[PET-OMAD-S (machine-learned potential)] Ge7Si (space group P-4m2): lowest zone-center optical phonon frequency (negative if imaginary) = 68.03 cm-1
[rVV10] monoclinic C₁₀H₄Br₂N₄S₄ (space group P2₁/c, no. 14): lowest zone-center optical phonon frequency (negative if imaginary) = 29.65 cm-1